First-principles data

Crystal, Space group, System, measured, Functional, Strong-absorption onset (α = 10 μm⁻¹) [eV], 589 nm reflectivity [%], Refractive index at 589 nm, k at 589 nm, Refractive index at 193 nm, k at 193 nm
Yb4Sb2O, I4/mmm, -, -, HSE06 hybrid DFT, 2.275, 29.45, 3.341, 0.309, 1.590, 1.766
ordered Sc2Te0.5Se2.5, C2, -, -, GAM, 1.419, 40.24, 3.692, 1.643, 1.263, 1.252
Na2ZnSiSe4, I-42m, lattice fixed to that of Na2CdSiSe4, -, HSE06 hybrid DFT, 3.483, 15.46, 2.296, 0.005, 2.168, 1.197
K6OSe2, P-3m1, -, -, TASK, 5.447, 6.347, 1.673, 0.000, 2.333, 0.343
In3Ga4AlN8, Pm, -, -, B1WC, 3.281, 19.47, 2.574, 0.113, 2.544, 1.054
Mg2In2O5, P6_3/mmc, -, -, r2SCAN meta-GGA, 3.575, 11.09, 1.998, 0.001, 1.958, 0.489
wolframite indium orthoniobate, -, uniaxial strain ε = +1% along [010], -, r2SCAN meta-GGA, 4.201, 15.62, 2.307, 0.000, 1.930, 1.312
dimagnesium silicate (Mg2SiO4), P-3m1, -, "Mg2SiO4 (forsterite): refractive index 1.67 (at 589 nm, single value for birefringent crystal)", TPSSh, 7.151, 5.740, 1.630, 0.000, 1.869, 0.028